DFT results

## InBeNaCl4 [P2_1/m, No. 11]
r²SCAN+rVV10 shifted to the HSE06 gap results
onset of direct absorption at 1 per μm: 4.86 eV
calculated onset above band gap: 0.35 eV
onset of direct absorption at 10 per μm: 4.94 eV
direct absorption at 589 nm: 0.00 per μm
efficiency of an ideal solar cell 0.5 μm thick by direct absorption: 0.0 %

## InRhCa2Sr [P4/mmm, No. 123]
r2SCAN results
electrons per atom (filled shells, Rh 4d): 8.9
band centre from the Fermi level (filled shells, Rh 4d): -2.09 eV
electrons per atom (filled shells, In 5s): 1.5
band centre from the Fermi level (filled shells, In 5s): -5.34 eV
electrons per atom (filled shells, In 5p): 3.0
band centre from the Fermi level (filled shells, In 5p): -1.54 eV

## PdNi3Ti2ZrAs4 [Pm, No. 6]
r2SCAN results
electrons per atom (filled shells, Pd 4d): 9.2
band centre from the Fermi level (filled shells, Pd 4d): -3.94 eV
electrons per atom (filled shells, As 4s): 1.6
band centre from the Fermi level (filled shells, As 4s): -12.26 eV
electrons per atom (filled shells, As 4p): 3.8
band centre from the Fermi level (filled shells, As 4p): -4.40 eV

## SnAuBaNaS4 [I-4, No. 82]
r²SCAN+rVV10 results
formation energy: -1.1 eV/atom

## SbO2F [Cc, No. 9]
r2SCAN results
formation energy: -1.7 eV/atom

## Au2ZnF8 [C2/m, No. 12]
r²SCAN with spin–orbit coupling results
valence spin splitting: 0.00 meV
valence spin splitting coefficient α: 0.00 eV Å
conduction spin splitting: 0.00 meV
conduction spin splitting coefficient α: 0.00 eV Å

## RhAlSr2O6 [Fm-3m, No. 225]
r2SCAN results
elastic constant (C11): 308 GPa
elastic constant (C12): 119 GPa
elastic constant (C44): 113 GPa

## In3Dy2NdSe6 [C2/m, No. 12]
r²SCAN+rVV10 results
remark: 4f levels left out
calculated least direct gap: 1.32 eV

## Y6N5 [C2/m, No. 12]
r2SCAN results
elastic constant (C11): 274 GPa
elastic constant (C12): 69.1 GPa
elastic constant (C13): 67.2 GPa
elastic constant (C22): 279 GPa
elastic constant (C23): 67.4 GPa
elastic constant (C33): 286 GPa

## Ba2CaAg6 [P6/mmm]
r2SCAN results
unscreened plasma energy of free electrons: 4.07 eV
least unscreened plasma energy over polarisations: 3.42 eV
lowest plasmon: 8.05 eV
plasmonic quality −ε1/ε2 at 633 nm: 0.68
sunlight absorbed by an opaque piece: 39 %
daylight through a 10 nm film: 41 %

## Ga4Cu6Sr [P-6m2, No. 187]
r2SCAN results
states at the Fermi level per eV per atom of its element (Sr 4d): 0.66
states at the Fermi level per eV per atom of its element (Cu 3d): 0.12
states at the Fermi level per eV per atom of its element (Ga 4s): 0.057
states at the Fermi level per eV per atom of its element (Ga 4p): 0.46

## C8H14O6 [P21]
r²SCAN+rVV10 shifted to the HSE06 gap results
onset of direct absorption at 1 per μm: 7.58 eV
calculated onset above band gap: 0.12 eV
onset of direct absorption at 10 per μm: 8.22 eV
direct absorption at 589 nm: 0.00 per μm
efficiency of an ideal solar cell 0.5 μm thick by direct absorption: 0.0 %